crystal & space group & system & functional & calculated lowest direct band-gap energy E_dir [eV] \\
\hline
Cd2SSe & P-4m2 & - & revPBE & 0.837 \\
AlCs3F6 & Fm-3m, No. 225 & - & hybrid DFT (HSE06) & 8.289 \\
AlIn5N6 & Cm, No. 8 & P = 2.5 GPa & HSE06@PBE & 1.172 \\
GeSi2O6 & C2, No. 5 & - & r2SCANh & 6.597 \\
Al2GaP3 & P3m1, No. 156 & - & DFT (PBEsol) & 2.023 \\
Mo3WS8 & Pmm2 & +1.6% biaxial strain in the (010) plane & HSE06@PBE & 1.966 \\
HgCd4Se5 & P3m1, No. 156 & - & DFT (PBE) & 0.211 \\
cubic SrZrO3 & Pm-3m & - & revPBE & 3.678 \\
TiSiO4 & Cmmm, No. 65 & biaxial ε_∥ = -1.5%, (010) plane & DFT (PBEsol) & 1.039 \\
Ga2In2SSe3 & - & nanosheet & RPBE & 1.978 \\
Al2BiLuO6 & P4/mmm, No. 123 & - & SCAN & 3.124 \\
Al3BN4 & Cm & - & HSE06@PBE & 5.154 \\